[PBE] ordered In₀.₅Ga₀.₅P(112̄0) surface (space group P3m1), film thickness 6.1 Å: IP = 5.5 eV